At the hybrid DFT (HSE06) level, ordered InSb0.5P0.5 (I-42d) shows a HSE06 Young's modulus of 74 GPa, a G_HSE06 of 29 GPa and an incompressibility of 55.2 GPa. At the hybrid DFT (HSE06) level, ZnMn2Ti3(PO4)6 (R3) shows a HSE06 Young's modulus of 147 GPa, a G-modulus of 55.8 GPa and a HSE06 bulk modulus of 131 GPa. According to hybrid DFT (HSE06), V2Al4O9 (P-3c1) has a HSE06 Young's modulus of 277 GPa, a G-modulus of 105.4 GPa, an incompressibility of 249 GPa and a G_min of 73.7 GPa. According to hybrid DFT (HSE06), FeSi-type RuSi (P213) has a HSE06 Young's modulus of 329 GPa, a G-modulus of 129.1 GPa, a HSE06 bulk modulus of 242 GPa and a ν_poly of 0.273.